Simulation summary

When MnCa2LiH6 (space group Fm-3m, cubic) is calculated with r²SCAN, the theoretical density is 2.73 g/cm3, the signed distance to the hull of all other phases (positive above) is -6 meV atom⁻¹ and the energy of cohesion is 2.83 eV atom⁻¹.

We ran r2SCAN+rVV10 on AlBe2AsSe2 (space group Pmn21, orthorhombic) and found that its theoretical density is 4.06 g/cm3, its signed distance to the hull of all other phases (positive above) is 47 meV atom⁻¹ and its energy of cohesion is 4.11 eV atom⁻¹.

When ZrScN2 (space group I41/amd, tetragonal) is calculated with r²SCAN, the theoretical density is 5.83 g/cm3, the signed distance to the hull of all other phases (positive above) is -5 meV atom⁻¹, the energy of cohesion is 6.93 eV atom⁻¹ and the density of states at the Fermi level is 0.24 per eV per atom.

We ran r²SCAN on CoMgGe (space group P4/nmm, tetragonal) and found that its theoretical density is 5.69 g/cm3, its signed distance to the hull of all other phases (positive above) is -1 meV atom⁻¹, its energy of cohesion is 3.65 eV atom⁻¹ and its density of states at the Fermi level is 0.41 per eV per atom.

We ran r²SCAN on LiOs2Be7Si2 (space group P3m1) and found that its theoretical density is 7.38 g/cm3, its signed distance to the hull of all other phases (positive above) is 36 meV atom⁻¹, its energy of cohesion is 4.80 eV atom⁻¹ and its density of states at the Fermi level is 0.33 per eV per atom.

We ran r2SCAN+rVV10 on GaCsI4 (space group I41/a, tetragonal) and found that its theoretical density is 4.19 g/cm3, its signed distance to the hull of all other phases (positive above) is 52 meV atom⁻¹ and its energy of cohesion is 2.60 eV atom⁻¹.

We ran r2SCAN+rVV10 on TeCl4 (space group Pna21, orthorhombic) and found that its theoretical density is 3.05 g/cm3, its signed distance to the hull of all other phases (positive above) is 12 meV atom⁻¹ and its energy of cohesion is 2.34 eV atom⁻¹. In experiments on TeCl4 (C2/c), the density is 3 g/cm³ (298 K) and the cohesive energy is 2.11 eV per atom (heats of formation).

When Rh6MnNb (space group Fm-3m, cubic) is calculated with PBE, the theoretical density is 11.12 g/cm3, the signed distance to the hull of all other phases (positive above) is 36 meV atom⁻¹, the energy of cohesion is 5.95 eV atom⁻¹ and the density of states at the Fermi level is 1.07 per eV per atom.

We ran r²SCAN on PtK2S2 (space group Immm, orthorhombic) and found that its theoretical density is 4.64 g/cm3, its signed distance to the hull of all other phases (positive above) is -107 meV atom⁻¹ and its energy of cohesion is 3.78 eV atom⁻¹.

When AlIr2Li5Si2 (space group R-3m, rhombohedral) is calculated with r²SCAN, the theoretical density is 5.85 g/cm3, the signed distance to the hull of all other phases (positive above) is 100 meV atom⁻¹ and the density of states at the Fermi level is 0.29 per eV per atom.

When Al2PtCa (space group Cmcm, orthorhombic) is calculated with r²SCAN, the theoretical density is 6.01 g/cm3, the signed distance to the hull of all other phases (positive above) is -24 meV atom⁻¹, the energy of cohesion is 4.67 eV atom⁻¹ and the density of states at the Fermi level is 0.38 per eV per atom.

When Ga4MgYb (space group P-6m2, hexagonal) is calculated with r²SCAN, the theoretical density is 6.96 g/cm3, the signed distance to the hull of all other phases (positive above) is -44 meV atom⁻¹, the energy of cohesion is 2.97 eV atom⁻¹ and the density of states at the Fermi level is 0.22 per eV per atom.

When TaNa2CsO4 (space group P3121, trigonal) is calculated with r²SCAN, the theoretical density is 4.79 g/cm3, the signed distance to the hull of all other phases (positive above) is 48 meV atom⁻¹ and the energy of cohesion is 5.21 eV atom⁻¹.

When Sr2LiNF2 (space group Immm, orthorhombic) is calculated with r²SCAN, the theoretical density is 3.71 g/cm3, the signed distance to the hull of all other phases (positive above) is 52 meV atom⁻¹ and the energy of cohesion is 4.34 eV atom⁻¹.

When TcOs3Pt2Be2 (space group P4mm) is calculated with r²SCAN, the theoretical density is 17.55 g/cm3, the signed distance to the hull of all other phases (positive above) is 124 meV atom⁻¹, the energy of cohesion is 6.50 eV atom⁻¹ and the density of states at the Fermi level is 0.49 per eV per atom.

When Ga2BaTe4 (space group Cccm, orthorhombic) is calculated with r²SCAN, the theoretical density is 5.18 g/cm3, the signed distance to the hull of all other phases (positive above) is -50 meV atom⁻¹ and the energy of cohesion is 3.35 eV atom⁻¹.

When Tl2Sr2O3 (space group R-3m) is calculated with r²SCAN, the theoretical density is 7.44 g/cm3, the signed distance to the hull of all other phases (positive above) is 0 meV atom⁻¹ and the energy of cohesion is 4.33 eV atom⁻¹.

We ran r2SCAN+rVV10 on SrZr2N3 (space group P-3m1) and found that its theoretical density is 6.38 g/cm3, its signed distance to the hull of all other phases (positive above) is -11 meV atom⁻¹, its energy of cohesion is 6.50 eV atom⁻¹ and its density of states at the Fermi level is 0.22 per eV per atom.

When InAgS2 (space group R-3m, rhombohedral) is calculated with r²SCAN, the theoretical density is 5.96 g/cm3 and the signed distance to the hull of all other phases (positive above) is 47 meV atom⁻¹. When InAgS2 (laforetite, I-42d) is measured, the density is 4.92 g/cm³ (given as specific gravity).

When Rh2MoHfGe2 (space group P21/m, monoclinic) is calculated with r²SCAN, the theoretical density is 11.18 g/cm3, the signed distance to the hull of all other phases (positive above) is 51 meV atom⁻¹, the energy of cohesion is 5.74 eV atom⁻¹ and the density of states at the Fermi level is 0.49 per eV per atom.

We ran r²SCAN on Heusler AlAu2Sc and found that its theoretical density is 11.01 g/cm3, its signed distance to the hull of all other phases (positive above) is 30 meV atom⁻¹, its energy of cohesion is 4.35 eV atom⁻¹ and its density of states at the Fermi level is 0.44 per eV per atom.

We ran PBEsol on ScZrZn2 (space group Fm-3m) and found that its theoretical density is 6.20 g/cm3 and its density of states at the Fermi level is 0.99 per eV per atom.

When AlTlS2 (space group C2/c, monoclinic) is calculated with r2SCAN+rVV10, the theoretical density is 5.00 g/cm3, the signed distance to the hull of all other phases (positive above) is -54 meV atom⁻¹ and the energy of cohesion is 4.11 eV atom⁻¹.

When AuCs2F (space group Cmcm, orthorhombic) is calculated with r2SCAN+rVV10, the theoretical density is 6.12 g/cm3, the signed distance to the hull of all other phases (positive above) is 24 meV atom⁻¹ and the energy of cohesion is 3.16 eV atom⁻¹.

When Be2CaGe2 (space group P-3m1, trigonal) is calculated with r²SCAN, the theoretical density is 3.76 g/cm3, the signed distance to the hull of all other phases (positive above) is 241 meV atom⁻¹, the energy of cohesion is 3.58 eV atom⁻¹ and the density of states at the Fermi level is 0.37 per eV per atom. When Be2CaGe2 (Be2CaGe2 type, P4/nmm) is measured, the density is 4.21 g/cm³ (X-ray diffraction).

We ran PBE on SnCuNiZr (space group F-43m, cubic) and found that its theoretical density is 8.50 g/cm3, its signed distance to the hull of all other phases (positive above) is 154 meV atom⁻¹, its energy of cohesion is 4.78 eV atom⁻¹ and its density of states at the Fermi level is 0.39 per eV per atom.

We ran r²SCAN on ScClF2 (space group P4/mmm, tetragonal) and found that its theoretical density is 2.43 g/cm3 and its signed distance to the hull of all other phases (positive above) is 28 meV atom⁻¹.

We ran r²SCAN on Li3NaCsCl5 (space group Amm2, orthorhombic) and found that its theoretical density is 2.44 g/cm3, its signed distance to the hull of all other phases (positive above) is 36 meV atom⁻¹ and its energy of cohesion is 3.38 eV atom⁻¹.

When Zn3WN4 (space group I-42m) is calculated with LDA, the theoretical density is 7.78 g/cm3.

When GaSn2Br5 (space group Pbcn) is calculated with r2SCAN+rVV10, the theoretical density is 4.92 g/cm3, the signed distance to the hull of all other phases (positive above) is 42 meV atom⁻¹ and the energy of cohesion is 2.91 eV atom⁻¹.

When KSbO3 (space group Pm-3m) is calculated with r2SCAN+rVV10, the theoretical density is 5.60 g/cm3, the energy of cohesion is 4.19 eV atom⁻¹ and the density of states at the Fermi level is 0.033 per eV per atom.

When Ti3Cs2O7 (space group P21/c, monoclinic) is calculated with r2SCAN+rVV10, the theoretical density is 3.59 g/cm3 and the energy of cohesion is 6.01 eV atom⁻¹.